{"compound": "S impurity at the Σ5 (210)[001] symmetric tilt grain boundary in face-centered cubic Ag", "system": "most stable site, one solute atom per 0.75 nm²", "method": "r2SCAN", "shortest S-Ag distance from the solute [Å]": 2.58, "Bader charge of the S solute [e]": -0.70, "Voronoi volume of the S solute [Å³]": 17.7}